First-principles data

clean InP(111)A-2×2, neutral Al atom on In's site, 1.80 nm² cell by r2SCAN+rVV10 (remark: this method missed its lab check) -> segregation energy to the first atomic layer from the fifth (negative values favor segregation) 0.34 eV, relative energy of the impurity in the third vs. the fifth atomic layer (negative if the third is more stable) -0.02 eV